Computed values

YNiRuB2 in #119 by r2SCAN → quadrupole coupling size (B) 0.951 MHz, highest NQR line (B) 0.515 MHz